| Crystal | Space group | Case | Theory | Result |
|---|---|---|---|---|
| Pt2CuAl | P4/mmm | Hg substituting for Al, 1 in 8 | DFT (r2SCAN) | density of states within about 0.4 eV of the Fermi level 0.228 states/eV per atom |
| Ag3ZnAl6 | P-3m1 | neutral aluminum on the silver site (Al_Ag) (site 2 of 2), supercell size: 40 atoms | DFT-PBEsol | density of states within about 0.4 eV of the Fermi level 0.329 states/eV per atom |
| MgCo3O6 | C2/m | - | r2SCAN+rVV10 | density of states within about 0.4 eV of the Fermi level 0.490 states/eV per atom; spin polarisation near the Fermi level -61.98 %; largest spin moment on one atom 0.268 μB |
| Zr3Ti3NiSb2 | P31m | substitutional vanadium on the titanium site, sublattice concentration 1/9 | vdW-DF2 | density of states within about 0.4 eV of the Fermi level 1.044 states/eV per atom |
| ZrV2Ga4 | I4/mmm | Ta substituting for Zr, 1 in 4 | hybrid DFT (HSE06) | density of states within about 0.4 eV of the Fermi level 0.323 states/eV per atom |
| Ca2HfPt7P3 | I-4m2 | neutral phosphorus on the platinum site (P_Pt) (site 1 of 4), supercell size: 26 atoms | MVS | density of states within about 0.4 eV of the Fermi level 0.397 states/eV per atom |
| Ni4AuAl3 | P4/mmm | In substituting for Al (site 1 of 3), 1 in 12 | HSE12s | density of states within about 0.4 eV of the Fermi level 0.343 states/eV per atom |
| Ca3MgPd8 | Cm | - | rev-vdW-DF2 | density of states within about 0.4 eV of the Fermi level 0.539 states/eV per atom |